Formula & System & Theory & Remark & Segregation energy relative to a substitutional site in bulk Rh (negative = favorable segregation) [eV] \\
\hline
silicon at the Σ7 (321)[-111] symmetric tilt grain boundary in fcc rhodium & X_Rh substitutional at the GB, distance to GB plane 2.4 Å, one X atom per 0.81 nm² & r²SCAN & this method missed its lab check & -0.07 \\